DFT results

formula, space group, case, functional, remark, result
MnCuP₂S₆, "C2, #5", -, r²SCAN+rVV10, -, CBM effective mass 1.61 mₑ
AlZr₂C MAX phase, "P6₃/mmc, #194", -, DFT (r2SCAN), -, formation enthalpy -0.74 eV atom⁻¹
lithium zinc chloride, "Pmn2₁, #31", -, DD-r²SCANH with spin-orbit coupling, -, DD-r2SCANH minimum direct gap minus fundamental gap 0.00 eV
Rh₃ScB₂, "P-62m, #189", -, DFT-PBEsol, -, theoretical density 8.40 g/cc; total DOS at the Fermi energy 0.40 per eV per atom
InSCl, P21/m, "temperature: 300, bands: hse06, carriers: electrons, doping: 19", "strained cells' levels (r²SCAN, without spin-orbit coupling)", -, deformation potential constant E1 for electrons 3.2 eV
Sn₃InTe₄, "Pm-3m, #221", -, linear response in PBEsol, -, electron-phonon coupling parameter λel-ph 0.51
Ni₂SrKP₂, "P-3m1, #164", -, DFT (r2SCAN), the magnetic order is undecided, site magnetic moment (max.) 0.35 μB; spontaneous magnetization 0.10 T; absolute value of the spin polarization at EF 42 %; E(lowest non-FM order) − E(FM) 0.0 meV per magnetic atom
ThAc₂O₄Te, "P4/mmm, #123", -, "an optimally tuned hybrid (PBE-based, with a spin-orbit correction)", -, "calculated Eg,dir − Eg,fund (OT hybrid functional) 0.04 eV"